First-principles data

Within r²SCAN, layered hexagonal (held flat) AlN with Mg on 12.5% of the cation sites and Zr on 12.5% of the cation sites, with the dopants filling adjacent basal planes in turn (Al36Mg6Zr6N48 cell at its equilibrium lattice parameters) (remark: not checked against measurements) is found to have an energy relative to the wurtzite phase of 179.0 meV per formula unit.